We ran DFT-r2SCAN on AgGaW in P4/nmm, No. 129 and found that its formation energy is 0.11 eV per atom.

When WCr2O8 in P-3m1 is calculated with DFT-HSE06 (remark: doubtful: it includes the strain energy of another functional's geometry), the formation energy is -1.55 eV per atom.

When Ga2N4SiZn in I-42m, No. 121 is calculated with DFT-PBEsol, the formation energy is -0.74 eV per atom.

We ran PET-OMAD-S (machine-learned potential) on Hg3PbS4 in P-43m and found that its formation energy is -0.20 eV per atom.

When CHf4NV2 in P-3m1, No. 164 is calculated with MACE-MPA-0 (machine-learned potential), the formation energy is -0.52 eV per atom.

When ordered Cd0.2Zn0.8O in I-4m2, No. 119 is calculated with DFT-r2SCAN, the formation energy is -1.52 eV per atom.

We ran DFT-r2SCAN on Li3YAs2 in P-3m1 and found that its formation energy is -1.17 eV per atom.

When ordered MoSi0.5Ge1.5 in Amm2, No. 38 is calculated with SCAN, the formation energy is -0.24 eV per atom.

We ran DFT-PBEsol on In2Al2NAs3 in Amm2 and found that its formation energy is -0.23 eV per atom.

We ran TM on CuIn3Pd2Y3 in P-6, No. 174 and found that its formation energy is -0.70 eV per atom.

When Al2C in P-3m1, No. 164 is calculated with DFT-PBEsol, the formation energy is -0.02 eV per atom.

When SbSc2Se in R3m, No. 160 is calculated with mBEEF, the formation energy is -1.24 eV per atom.

We ran DFT-PBEsol on ordered Al0.25Ga0.75Sb0.75As0.25 in Pm, No. 6 and found that its formation energy is -0.15 eV per atom.

Measurements on GeO2 (phase not stated) find a formation enthalpy of -580 kJ/mol (298 K). We ran r2SCAN+D3(BJ)-ATM on GeO2 in I-4m2 and found that its formation energy is -1.74 eV per atom.

We ran r2SCAN+D3(BJ) on Bi2SO6 in C2/c and found that its formation energy is -1.54 eV per atom.

When AlGa2La in P-3m1, No. 164 is calculated with DFT-r2SCAN, the formation energy is -0.56 eV per atom.

When B2In5PSb6 in R3m, No. 160 is calculated with PET-OMat-S (machine-learned potential), the formation energy is 0.20 eV per atom.

When MoVTe4 in P-6m2 is calculated with rMS-RPBEl (remark: doubtful: it includes the strain energy of another functional's geometry), the formation energy is -0.32 eV per atom.

When Co3GeLa2 in R-3m, No. 166 is calculated with DFT-PBEsol, the formation energy is -0.27 eV per atom.

We ran TM on Ge2NbV2Zr in P4mm, No. 99 (remark: doubtful: the cell isn't fully relaxed) and found that its formation energy is -0.70 eV per atom.

We ran DFT-HSE06 on AlC2STi4 in P-6m2, No. 187 and found that its formation energy is -1.14 eV per atom.

When Y2Se3 in R-3c is calculated with DFT-r2SCAN, the formation energy is -2.18 eV per atom.

When C6MoNb2TaTi2 in C2, No. 5 is calculated with DFT (LDA) (remark: doubtful: it includes the strain energy of another functional's geometry), the formation energy is -0.66 eV per atom.

When fergusonite LuO4Ta in C2/c, No. 15 is calculated with DFT-HSE06, the formation energy is -3.35 eV per atom.

When Al2AsInPSb in C2, No. 5 is calculated with DFT-r2SCAN, the formation energy is -0.43 eV per atom.

We ran optB88-vdW on S5Sr6 in C2/m, No. 12 (remark: doubtful: it includes the strain energy of another functional's geometry) and found that its formation energy is -2.19 eV per atom.

We ran DFT (LDA) on TaTi4C5 in I4/m (remark: doubtful: it includes the strain energy of another functional's geometry) and found that its formation energy is -0.90 eV per atom.

When NbPd8Ti3 in C2/m, No. 12 is calculated with DFT-PBEsol, the formation energy is -0.59 eV per atom.

When TeTi2 in P6_3/mmc, No. 194 is calculated with PET-OMAD-S (machine-learned potential), the formation energy is -0.35 eV per atom.

When SrAg2Si2 in I4/mmm is calculated with PET-MAD-S 1.6 (machine-learned potential), the formation energy is -0.31 eV per atom.

We ran RPA@PBEsol on C3SiTaTi in P3m1, No. 156 (remark: doubtful: it includes the strain energy of another functional's geometry) and found that its formation energy is -0.04 eV per atom.

We ran TM on Au2BaP4 in Fddd, No. 70 (remark: doubtful: it includes the strain energy of another functional's geometry) and found that its formation energy is -0.43 eV per atom.